Computed values

Q: What does r2SCAN give for a neutral W monovacancy in monoclinic potassium tungstate (C2/m, #12) (28-atom cell)?
A: The mean outward shift of the defect site's first shell of neighbours is -0.599 Å and the largest shift of a host atom is 1.246 Å.

Task: estimate the r2SCAN result for a neutral Ge monovacancy in monoclinic Ti2SiGe (C2/m, #12) (under +2.4% of biaxial strain in the (001) plane (on the ordered crystal's own axes), 36-atom cell).
Answer: density of states within about 0.4 eV of the Fermi level 0.606 states/eV per atom

Task: estimate the HSE06 result for a 2D form of rhombohedral GaInSSe (R3m, #160) (1 layer).
Answer: computed smallest direct gap 2.886 eV

Q: What does PBEsol give for a neutral Sn interstitial in Cs2SnBrClI4 (I4mm) (36-atom cell)?
A: The computed gap between filled and empty levels is 0.000 eV.

Task: estimate the PBEsol result for β-germanium nitride(0001) (6.2 Å film) (remark: doubtful: it includes the strain energy of another functional's geometry).
Answer: surface energy 2.0 J/m2

Q: What does rSCAN give for orthorhombic ZnHg2Te3(010) (Imm2, #44) (6.9 Å film)?
A: The ionization energy is 5.3 eV.

Q: What does LDA give for hexagonal SnGa(10-10) (P6_3/mmc, #194) (7.6 Å film) (remark: doubtful: it includes the strain energy of another functional's geometry)?
A: The surface energy is 0.6 J/m2.

Q: What does MACE-MPA-0 (machine-learned potential) give for rhombohedral AlGaIn2Sb4(11-20) (R3m, #160) (9.1 Å film)?
A: The surface energy is 0.4 J/m2.

Task: estimate the PBE result for a neutral Ti monovacancy in clinopyroxene TiNaSi2O6 (40-atom cell, from the pure elements).
Answer: formation energy 3.0 eV

Task: estimate the PET-OMat-S (machine-learned potential) result for monoclinic Be6TeSe5 (Cm, #8).
Answer: bulk modulus 69 GPa

Q: What does PBE0@PBE give for tetragonal hafnium disulfide(110) (I-42d, #122) (5.8 Å film) (remark: doubtful: the cells may differ in a second way, such as a distortion that only some of them made, so their differences needn't come from the stated change)?
A: The ionization energy is 7.5 eV.

Task: estimate the HSE03 result for rhombohedral Al4GaP5 (R3m, #160).
Answer: computed smallest direct gap 2.897 eV

Q: What does MACE-MPA-0+D3(BJ) (machine-learned potential) give for Cl substituting for S (site 2 of 4) in InGa3S4 (P3m1) (1 in 16)?
A: The substitution energy is -0.4 eV.

Experimentally, undoped In2Ge2O7 (C2/m) has a band gap of 4.43 eV.
Q: What does PBE give for Si on the In site in thortveitite-type indium germanate (1 in 6)?
A: The computed widest gap near the Fermi level is 1.528 eV and the computed gap between filled and empty levels is 0.000 eV.

Q: What does TPSS give for a neutral Ti antisite on the Si site (6-fold site) in monoclinic IrTiSi2 (P2_1/m, #11) (32-atom cell)?
A: The density of states within about 0.4 eV of the Fermi level is 0.542 states/eV per atom.

Q: What does PET-MAD-S 1.6 (machine-learned potential) give for anti-NiAs-type niobium nitride(11-20) (4.5 Å film)?
A: The surface energy is 2.7 J/m2.

Q: What does rev-vdW-DF2 give for the (10-10) surface of LiAuSn2 (P-3m1) (3.8 Å film) (remark: doubtful: it includes the strain energy of another functional's geometry)?
A: The surface energy is 0.7 J/m2.

Q: What does PBE give for rhombohedral ZnLi2(11-20) (R3m, #160) (10.0 Å film)?
A: The surface energy is 0.4 J/m2.

In the lab, the (110) surface of GaAs (F-43m) shows an ionisation energy of 5.4 eV (single crystal, (110) face, cleaved surface, photoelectric yield spectra).
Task: estimate the PBEsol result for the (110) surface of zinc-blende GaAs (F-43m) (16.0 Å film).
Answer: ionization energy 4.9 eV

Task: estimate the HSE06 result for a 2D form of monoclinic thorium tritelluride (P2_1/m, #11) (2 layers).
Answer: electron affinity 4.7 eV

Q: What does PBEsol+D3(BJ) give for a 2D form of rhombohedral antimony telluride (R-3m, #166) (2 layers)?
A: The computed smallest direct gap is 0.404 eV.

Q: What does PBEsol give for a neutral Mg monovacancy (7-fold site) in α-magnesium antimonide (under -1.5% of biaxial strain in the (0001) plane, 45-atom cell, Mg-rich)?
A: The formation energy is 1.6 eV.

Task: estimate the MACE-MPA-0 (machine-learned potential) result for a neutral In monovacancy in rhombohedral InAgSTe (R3m, #160) (28-atom cell, from the pure elements).
Answer: formation energy 0.9 eV

Q: What does HSE06@PBE give for a sheet of Bi2Te2Se (R-3m) (3 layers)?
A: The electron affinity is 4.5 eV.